1. 4H-SiC(000-1) with bilayer-height steps and H termination away from the reaction site, reaction SiH2Cl* + H* → SiH2* + HCl(g) (elimination from an adsorbed fragment; the group's Cl leaves with the other site's H, and its Si atom bonds to that site) at an atom of a step's edge and a top atom bonded to it (Si-SiH2Cl and C-H), 2.62 nm² cell: r2SCAN+rVV10 length of the newly formed Si-C bond in the product 1.89 Å